MACE-MPA-0 (machine-learned potential) gives monoclinic Nb3Ta2Te4 (Cm) a VRH shear modulus G of 31.54 GPa, a VRH Young's modulus of 84.56 GPa, a Γ-point frequency of the computational cell's topmost phonon branch of 194.7 cm^-1, a polycrystalline Poisson's ratio ν (Hill average) of 0.340, a longitudinal sound velocity vl (polycrystalline) of 3.634 km/s and a vt (polycrystal) of 1.788 km/s.
PET-MAD-S 1.6 (machine-learned potential) gives monoclinic Pb3S2Se (C2/c) a VRH shear modulus G of 25.33 GPa, a VRH Young's modulus of 65.57 GPa, a polycrystalline Poisson's ratio ν (Hill average) of 0.294, a longitudinal sound velocity vl (polycrystalline) of 3.371 km/s, a vt (polycrystal) of 1.820 km/s and a Debye characteristic temperature from elastic data of 199.9 K.
DFT-PBEsol gives hexagonal WPdP2 (P6_3/mmc) a VRH shear modulus G of 79.10 GPa, a VRH Young's modulus of 209.8 GPa, an elastic constant C11 of 268.1 GPa, an elastic constant C12 of 149.7 GPa, an elastic constant C13 of 164.5 GPa and an elastic constant C33 of 327.6 GPa.
PET-MAD-S 1.6 (machine-learned potential) gives monoclinic CdFrI3 (C2/m) a VRH shear modulus G of 4.46 GPa, a VRH Young's modulus of 11.21 GPa, a polycrystalline Poisson's ratio ν (Hill average) of 0.257, a longitudinal sound velocity vl (polycrystalline) of 1.663 km/s, a vt (polycrystal) of 0.951 km/s and a Debye characteristic temperature from elastic data of 86.42 K.
MACE-MPA-0 (machine-learned potential) predicts that triclinic Sn3Ge3Si2C4 (P1) (remark: doubtful: it relaxed to a cell whose proportions differ from the given one's by over 8%) has a VRH shear modulus G of 22.26 GPa, a VRH Young's modulus of 60.41 GPa, a Γ-point frequency of the computational cell's topmost phonon branch of 830.4 cm^-1, a mixing energy relative to Ge3SiC2 and Sn3SiC2 in the Cm structure of -3.882 meV atom⁻¹, a polycrystalline Poisson's ratio ν (Hill average) of 0.357 and a longitudinal sound velocity vl (polycrystalline) of 4.289 km/s.
DFT-PBEsol predicts that rhombohedral SnPb4Se4Te (R-3m) has a VRH shear modulus G of 29.16 GPa, a VRH Young's modulus of 73.64 GPa, an elastic constant C11 of 89.11 GPa, an elastic constant C12 of 25.58 GPa, an elastic constant C13 of 40.83 GPa and an elastic constant C33 of 73.17 GPa.
PET-MAD-S 1.6+D3(BJ) (machine-learned potential) gives monoclinic PtHfS4 (C2/m) a VRH shear modulus G of 21.25 GPa, a VRH Young's modulus of 53.35 GPa and a polycrystalline Poisson's ratio ν (Hill average) of 0.256.
PET-OMat-S (machine-learned potential) predicts that tetragonal NiRuLaAs2 (P4/nmm) has a VRH shear modulus G of 65.04 GPa, a VRH Young's modulus of 166.8 GPa, an elastic constant C11 of 209.7 GPa, an elastic constant C12 of 92.60 GPa, an elastic constant C13 of 86.95 GPa and an elastic constant C33 of 196.2 GPa.
MACE-MPA-0 (machine-learned potential) predicts that Sc8SnBi3 (I4mm) has a VRH shear modulus G of 29.86 GPa, a VRH Young's modulus of 75.97 GPa, a Γ-point frequency of the computational cell's topmost phonon branch of 200.6 cm^-1, a mixing energy relative to Sc2Sn and Sc2Bi in the P4/nmm structure of -0.660 meV atom⁻¹, a polycrystalline Poisson's ratio ν (Hill average) of 0.272 and a longitudinal sound velocity vl (polycrystalline) of 3.909 km/s.
MACE-MPA-0 (machine-learned potential) gives tetragonal Pt3TaMg2 (P4/mmm) a VRH shear modulus G of 71.49 GPa, a VRH Young's modulus of 185.2 GPa, an elastic constant C11 of 247.6 GPa, an elastic constant C12 of 88.78 GPa, an elastic constant C13 of 118.0 GPa and an elastic constant C33 of 209.2 GPa.
PET-OMat-S (machine-learned potential) predicts that trigonal CdTlSbCl6 (P312) has a VRH shear modulus G of 4.68 GPa, a VRH Young's modulus of 12.71 GPa, an elastic constant C11 of 28.32 GPa, an elastic constant C12 of 17.94 GPa, an elastic constant C13 of 10.26 GPa and an elastic constant C33 of 14.29 GPa.
PET-OMat-S+D3(BJ) (machine-learned potential) gives trigonal MoAl2Sr3O9 (P-3m1) a VRH shear modulus G of 100.2 GPa, a VRH Young's modulus of 249.1 GPa, an elastic constant C11 of 314.0 GPa, an elastic constant C12 of 96.19 GPa, an elastic constant C13 of 75.01 GPa and an elastic constant C33 of 332.5 GPa.
PET-OMat-S (machine-learned potential) predicts that tetragonal GaPt8 (I4/mmm) has a VRH shear modulus G of 45.38 GPa, a VRH Young's modulus of 127.7 GPa, an elastic constant C11 of 306.7 GPa, an elastic constant C12 of 167.8 GPa, an elastic constant C13 of 212.7 GPa and an elastic constant C33 of 257.0 GPa.
DFT-PBEsol predicts that tetragonal ZrO2 (remark: doubtful: two programs disagree under PBEsol) has a VRH shear modulus G of 76.92 GPa, a VRH Young's modulus of 203.4 GPa, a polycrystalline Poisson's ratio ν (Hill average) of 0.322, a longitudinal sound velocity vl (polycrystalline) of 6.907 km/s, a vt (polycrystal) of 3.538 km/s and a Debye characteristic temperature from elastic data of 529.0 K. Measurements on it find a Young's modulus of 214 GPa (tetragonal, ceramic, unirradiated, near-surface layer, nanoindentation) and a Poisson's ratio of 0.31 (tetragonal, TZP ceramic). Measurements on ZrO2 (monoclinic, P21/c) find a shear modulus of 97 GPa (polycrystal, extrapolated to zero porosity). Measurements on ZrO2 (phase not stated) find a longitudinal speed of sound of 7020 m/s (ceramic, sample density 5.70 g/cm3) and a transverse speed of sound of 3660 m/s (ceramic, sample density 5.70 g/cm3).
GFN1-xTB (tight binding) gives SnGeSi4 (P3m1) a VRH shear modulus G of 33.61 GPa, a VRH Young's modulus of 87.50 GPa, an elastic constant C11 of 119.4 GPa, an elastic constant C12 of 51.27 GPa, an elastic constant C13 of 43.83 GPa and an elastic constant C33 of 145.9 GPa.
PET-MAD-S 1.6 (machine-learned potential) gives cubic SnAg4La (F-43m) a VRH shear modulus G of 24.01 GPa, a VRH Young's modulus of 65.03 GPa, an elastic constant C11 of 95.42 GPa, an elastic constant C12 of 63.92 GPa, an elastic constant C44 of 31.84 GPa and a polycrystalline Poisson's ratio ν (Hill average) of 0.354.
SevenNet-0 (machine-learned potential) gives tetragonal CoSrSi (P4/nmm) (remark: doubtful: it relaxed to a cell whose proportions differ from the given one's by over 8%) a VRH shear modulus G of 20.74 GPa, a VRH Young's modulus of 52.66 GPa, an elastic constant C11 of 98.94 GPa, an elastic constant C12 of 28.76 GPa, an elastic constant C13 of 25.19 GPa and an elastic constant C33 of 34.72 GPa.
PET-OMat-S (machine-learned potential) predicts that Sn3AsTe2 (C2/m) has a VRH shear modulus G of 21.42 GPa, a VRH Young's modulus of 55.30 GPa, a polycrystalline Poisson's ratio ν (Hill average) of 0.291, a longitudinal sound velocity vl (polycrystalline) of 3.370 km/s, a vt (polycrystal) of 1.829 km/s and a Debye characteristic temperature from elastic data of 196.3 K.
Stillinger-Weber (force field) gives orthorhombic Zn2TeSe (Pmc2_1) a VRH shear modulus G of 31.76 GPa, a VRH Young's modulus of 83.40 GPa, a Γ-point frequency of the computational cell's topmost phonon branch of 317.3 cm^-1, a polycrystalline Poisson's ratio ν (Hill average) of 0.313, a longitudinal sound velocity vl (polycrystalline) of 4.620 km/s and a vt (polycrystal) of 2.410 km/s.
rev-vdW-DF2 gives monoclinic As2SO2 (C2) a VRH shear modulus G of 10.78 GPa, a VRH Young's modulus of 27.02 GPa and a polycrystalline Poisson's ratio ν (Hill average) of 0.254.
MACE-MPA-0 (machine-learned potential) predicts that hexagonal Sn2In3PtY3 (P-62m) has a VRH shear modulus G of 26.80 GPa, a VRH Young's modulus of 71.10 GPa, an elastic constant C11 of 98.40 GPa, an elastic constant C12 of 61.49 GPa, an elastic constant C13 of 47.96 GPa and an elastic constant C33 of 103.4 GPa.
SevenNet-0 (machine-learned potential) gives Hf3Ta3Ir10 (P2/m) a VRH shear modulus G of 26.82 GPa, a VRH Young's modulus of 77.88 GPa, a Γ-point frequency of the computational cell's topmost phonon branch of 150.4 cm^-1, a mixing energy relative to Hf3Ir5 and Ta3Ir5 in the Pbam structure of 0.825 meV atom⁻¹, a polycrystalline Poisson's ratio ν (Hill average) of 0.452 and a longitudinal sound velocity vl (polycrystalline) of 3.975 km/s.
SevenNet-0+D3(BJ) (machine-learned potential) predicts that monoclinic Cd2Cs2OSe2 (C2/m) has a VRH shear modulus G of 11.79 GPa, a VRH Young's modulus of 30.48 GPa, a polycrystalline Poisson's ratio ν (Hill average) of 0.293, a longitudinal sound velocity vl (polycrystalline) of 2.747 km/s, a vt (polycrystal) of 1.487 km/s and a Debye characteristic temperature from elastic data of 159.8 K.
PET-OMAD-S (machine-learned potential) predicts that orthorhombic Pt2Ag6Ta (Immm) has a VRH shear modulus G of 44.01 GPa, a VRH Young's modulus of 119.9 GPa, a Γ-point frequency of the computational cell's topmost phonon branch of 184.9 cm^-1, a polycrystalline Poisson's ratio ν (Hill average) of 0.362, a longitudinal sound velocity vl (polycrystalline) of 3.845 km/s and a vt (polycrystal) of 1.787 km/s.